Calculated properties

| formula | symmetry | case | functional | result |
|---|---|---|---|---|
| NbGe | P213 | interstitial C | r2SCAN meta-GGA | binding energy of one added C atom -1.82 eV; volume that one added C atom takes up 7.3 Å³; change of the cell's net moment with one C atom added 0.00 μB |
| barium metatantalate | P-31m | - | r2SCAN meta-GGA | magnetic moment 0.00 μB/atom |
| hafnium(IV) silicate | I41/amd | - | evGW0 from r2SCAN | least direct gap by evGW0 8.96 eV |
| Co2VSe3 | P21/m | - | r2SCAN+rVV10 | volume 19.3 Å³/atom |